{"compound": "C3NNb2W2", "space_group": "No. 42", "method": "GGA-PBE", "mean density of states in a window of roughly ±0.2 eV centred on EF [states/eV per atom]": 0.375}